DFT results

compound; symmetry; case; theory; remark; result
tetragonal InBN₂; I4̄2d; (110) slab, 4.8 Å thick film; DFT-LDA; -; electron affinity (EA) 4.5 eV
Au2Zn2In; P4/mbm; (100) surface, 11.7 Å film; HISS+SOC; doubtful: it includes the strain energy of another functional's geometry; surface energy σ 0.8 J/m2
monoclinic ordered In₀.₃₇₅Ga₀.₃₇₅Al₀.₂₅Sb; Cm; point defect Pb_Ga (site 1 of 3), 1 out of 9; PET-OMAD-S+D3(BJ) (machine-learned potential); -; substitution energy E_sub 0.9 eV
trigonal HfTa₃C₂As₂; P3m1; neutral point defect V_C (next to 6 Ta), supercell size: 32 atoms; r2SCAN+SOC; -; density of states N(E) averaged over approximately EF ± 0.4 eV 0.290 states/eV per atom
InAl3As2Sb2; Cmm2; neutral As vacancy, 32-atom cell; DFT-LDA; doubtful: the moment doesn't fit the electron count, so bands are partly filled on this k-mesh; "net μ_spin per cell 0.552 Bohr magnetons; maximum spin magnetic moment on a single atom 0.028 Bohr magnetons"
trigonal RbLiRuF₆; P312; (112̄0) slab, 10.6 Å thick film; HSEsol; doubtful; electron affinity (EA) 5.7 eV
tetragonal SrYSe₂F; P4/nmm; (100) slab, 8.1 Å thick film; optB88-vdW; -; ionisation energy 4.8 eV
triclinic ordered Ta₀.₂₅Nb₀.₇₅Ir₂; P1; -; GGA-PBEsol; -; volume 15 Å^3/atom
Ir3Co; R-3m; (11-20) surface, 6.7 Å film; r2SCAN meta-GGA; doubtful; surface energy σ 2.9 J/m2
VRh7; Fm-3m; neutral Rh-on-V antisite, 32-atom cell; r2SCAN meta-GGA; -; "average outward relaxation of the first-neighbor shell around the defect 0.031 Å; largest host-atom relaxation distance 0.031 Å"
rhombohedral zirconium monophosphide; R3m; neutral point defect Zrᵢ, supercell size: 28 atoms; r2SCAN meta-GGA; -; largest host-atom relaxation distance 0.444 Å
orthorhombic ordered Cd₀.₆Zn₀.₄S₀.₆Se₀.₄; Imm2; (100) slab, 6.0 Å thick film; r2SCAN+rVV10; -; electron affinity (EA) 3.9 eV